Within AM05, ZrCrV4C2 [C2/m] (2 + 2 superlattice) is found to have an electronic DOS in a window of about ±0.4 eV centered on the Fermi energy of 0.715 states/eV per atom.

W4Ir2PtAg [No. 25] was studied in vdW-DF-C09, where its electronic DOS in a window of about ±0.4 eV centered on the Fermi energy equals 0.548 states/eV per atom.

B2 RhAl was studied in HSEsol, where its electronic DOS in a window of about ±0.4 eV centered on the Fermi energy equals 0.211 states/eV per atom.

Within optB88-vdW, LaRuIrAsSi [No. 99] (superlattice with 2/2 periodicity) is found to have an electronic DOS in a window of about ±0.4 eV centered on the Fermi energy of 0.483 states/eV per atom.

Within DFT (PBEsol), In2Al2N3P [R3m] is found to have an electronic DOS in a window of about ±0.4 eV centered on the Fermi energy of 0.190 states/eV per atom.

CuNiAlB2 [No. 65] (superlattice with 1/1 periodicity) was studied in SCAN, where its electronic DOS in a window of about ±0.4 eV centered on the Fermi energy equals 0.260 states/eV per atom.

Within MVS, Ca2LuGeN [No. 123] is found to have an electronic DOS in a window of about ±0.4 eV centered on the Fermi energy of 0.036 states/eV per atom.

CoNiCu2 [No. 44] was studied in r2SCAN meta-GGA, where its electronic DOS in a window of about ±0.4 eV centered on the Fermi energy equals 0.664 states/eV per atom, its degree of spin polarisation around E_F equals -52.95 % and its maximum atom-resolved spin moment equals 1.914 Bohr magnetons.

Within DFT (PBEsol), cubic Laves phase TiCr2 is found to have an electronic DOS in a window of about ±0.4 eV centered on the Fermi energy of 0.651 states/eV per atom, a Hill shear modulus of 78.54 GPa, a Hill-averaged Young's modulus of 210.1 GPa, an elastic stiffness coefficient c11 of 309.9 GPa, an elastic stiffness coefficient c12 of 167.7 GPa and an elastic stiffness coefficient c44 of 83.90 GPa.

CoIrNiPtCu6 [No. 1] (superlattice with 2/2 periodicity) was studied in DFT (PBEsol), where its electronic DOS in a window of about ±0.4 eV centered on the Fermi energy equals 0.709 states/eV per atom, its degree of spin polarisation around E_F equals -25.55 % and its maximum atom-resolved spin moment equals 1.408 Bohr magnetons.

HfZrNb4N2 [P4mm] (1 + 1 superlattice) was studied in MS-PBEl, where its electronic DOS in a window of about ±0.4 eV centered on the Fermi energy equals 0.793 states/eV per atom.

A15 Cr3Ge was studied in r2SCAN meta-GGA, where its electronic DOS in a window of about ±0.4 eV centered on the Fermi energy equals 0.721 states/eV per atom.

Within revTPSS, OsRuAl4 [Pmc21] (1 + 1 superlattice) is found to have an electronic DOS in a window of about ±0.4 eV centered on the Fermi energy of 0.384 states/eV per atom.

Au2NiGa [No. 139] was studied in DFT (PBEsol), where its electronic DOS in a window of about ±0.4 eV centered on the Fermi energy equals 0.512 states/eV per atom, its Hill shear modulus equals 24.46 GPa, its Hill-averaged Young's modulus equals 70.00 GPa, its elastic stiffness coefficient c11 equals 221.5 GPa, its elastic stiffness coefficient c12 equals 123.9 GPa and its elastic stiffness coefficient c13 equals 165.7 GPa.

Within DFT-LDA, UOTe [No. 129] (remark: doubtful) is found to have an electronic DOS in a window of about ±0.4 eV centered on the Fermi energy of 1.753 states/eV per atom and a degree of spin polarisation around E_F of 85.88 %.

Ti6InSn [No. 11] (superlattice with 2/2 periodicity) was studied in DFT-LDA, where its electronic DOS in a window of about ±0.4 eV centered on the Fermi energy equals 1.167 states/eV per atom.

Nb2IrPtSi2 [No. 26] (superlattice with 1/1 periodicity) was studied in DFT (PBEsol), where its electronic DOS in a window of about ±0.4 eV centered on the Fermi energy equals 0.485 states/eV per atom, its Hill shear modulus equals 119.7 GPa, its Hill-averaged Young's modulus equals 309.6 GPa, its highest zone-center phonon frequency of the computed cell equals 443.1 1/cm, its VRH Poisson's ratio equals 0.294 and its polycrystalline longitudinal sound velocity equals 5.897 km s⁻¹.

Cu6InSn [No. 164] (superlattice with 2/2 periodicity) was studied in DFT (PBEsol), where its electronic DOS in a window of about ±0.4 eV centered on the Fermi energy equals 0.294 states/eV per atom.

LuScSe2 [No. 187] (superlattice with 2/2 periodicity) was studied in SCAN, where its electronic DOS in a window of about ±0.4 eV centered on the Fermi energy equals 0.429 states/eV per atom.

MnFeCo6Ga4 [Cmmm] (1 + 1 superlattice) was studied in SCAN+rVV10, where its electronic DOS in a window of about ±0.4 eV centered on the Fermi energy equals 0.547 states/eV per atom, its degree of spin polarisation around E_F equals -4.15 % and its maximum atom-resolved spin moment equals 3.285 Bohr magnetons.

Within DFT (PBEsol), Ti6NiPt [No. 210] (superlattice with 2/2 periodicity) is found to have an electronic DOS in a window of about ±0.4 eV centered on the Fermi energy of 1.278 states/eV per atom.

Within WC, LaAgPb [No. 186] is found to have an electronic DOS in a window of about ±0.4 eV centered on the Fermi energy of 0.266 states/eV per atom.

Within TASK, InGaBiAs [No. 115] (superlattice with 2/2 periodicity) is found to have an electronic DOS in a window of about ±0.4 eV centered on the Fermi energy of 0.057 states/eV per atom.

HfLi2Au2Hg [No. 8] was studied in DFT (PBEsol), where its electronic DOS in a window of about ±0.4 eV centered on the Fermi energy equals 0.379 states/eV per atom.

TiCoSi [No. 62] was studied in HSEsol, where its electronic DOS in a window of about ±0.4 eV centered on the Fermi energy equals 0.463 states/eV per atom.

Ni3Pd3Sn2 [P21/m] (2 + 2 superlattice) was studied in r2SCAN meta-GGA, where its electronic DOS in a window of about ±0.4 eV centered on the Fermi energy equals 0.657 states/eV per atom.

WV4 [No. 87] was studied in WC, where its electronic DOS in a window of about ±0.4 eV centered on the Fermi energy equals 1.385 states/eV per atom.

Within r2SCAN meta-GGA, ScFeSiSe [No. 12] (superlattice with 2/2 periodicity) is found to have an electronic DOS in a window of about ±0.4 eV centered on the Fermi energy of 0.384 states/eV per atom, a degree of spin polarisation around E_F of -41.74 % and a maximum atom-resolved spin moment of 2.893 Bohr magnetons.

Ir4CoPtNi2 [P-4m2] (2 + 2 superlattice) was studied in AM05, where its electronic DOS in a window of about ±0.4 eV centered on the Fermi energy equals 1.291 states/eV per atom.

Sc4As2BiSb [No. 166] (superlattice with 2/2 periodicity) was studied in vdW-DF3-opt2, where its electronic DOS in a window of about ±0.4 eV centered on the Fermi energy equals 0.252 states/eV per atom.

Within rev-vdW-DF2, VSeS [No. 156] (superlattice with 3/3 periodicity) is found to have an electronic DOS in a window of about ±0.4 eV centered on the Fermi energy of 0.634 states/eV per atom, a degree of spin polarisation around E_F of 5.00 % and a maximum atom-resolved spin moment of 0.543 Bohr magnetons.

TaNbS [No. 11] (superlattice with 2/2 periodicity) was studied in rev-vdW-DF2, where its electronic DOS in a window of about ±0.4 eV centered on the Fermi energy equals 0.561 states/eV per atom.